Simulation summary

We ran BLYP on K$_{3}$In$_{2}$Br$_{5}$ [I4/mmm] (strained +2.25% in shear between [110] and [001]) and found that its strain energy per atom is 0.330 meV per atom and its stress in shear is 0.120 GPa.

We ran SevenNet-l3i5 (machine-learned potential) on FeB-type TiSi (ε$_{biax}$ = +0.5% in the (001) plane) and found that its strain energy per atom is 0.669 meV per atom and its avg. in-plane stress (+ = tension) is 1.434 GPa.

We ran PBEsol on Li$_{2}$TiN$_{2}$ [P-3m1] (ε_[1-100] = +2.4%, uniaxial) and found that its strain energy per atom is 5.041 meV per atom and its uniaxial stress σ (positive in tension) is 7.911 GPa.

We ran PBEsol on Sn6SiO8 [F-43m] (+1.12% shear strain between [110] and [001]) and found that its strain energy per atom is 0.192 meV per atom and its stress in shear is 0.312 GPa.